Calculated properties

tetragonal AuPd4Ca5 (P4/mmm) was studied in PET-OMAD-S (machine-learned potential), where its elastic modulus C44 equals 28.52 GPa, its isotropic Poisson ratio (VRH) equals 0.333, its longitudinal acoustic velocity (polycrystalline average) equals 3.701 km s⁻¹, its transverse elastic wave velocity in the polycrystal equals 1.853 km s⁻¹ and its θD from the mean sound velocity equals 223.5 K.
Within PBEsol+U, a neutral native F interstitial in cubic CrNaK2F6 (Fm-3m) (simulation box of 30 atoms) is found to have a calculated HOMO-LUMO gap of 1.806 eV.